| compound | symmetry | case | theory | remark | 300 K lattice-scattering resistivity in the basal plane [μΩ cm] | phonon-induced electrical resistivity in the c direction at 300 K [μΩ cm] | electron-phonon coupling strength λ | electron mean free path at 300 K [nm] |
|---|---|---|---|---|---|---|---|---|
| AuY3Mg3Si2 | P-62m, no. 189 | - | r²SCAN | doubtful | 122.1 | 26.15 | 0.173 | 10.99 |
| InTi | P4/mmm, no. 123 | - | GGA-PBEsol | - | 13.08 | 30.32 | 0.244 | 7.616 |
| Zn2Pt5Cu | I4/mmm | on the lattice of Mg2Pt5Cu | r²SCAN | - | 13.02 | 13.96 | 0.420 | 8.166 |
| Ag5Ti | P4/mmm, no. 123 | - | r²SCAN | doubtful: a missing or small moment may come from starting with too little spin, or none | 19.70 | 33.01 | 0.705 | 8.747 |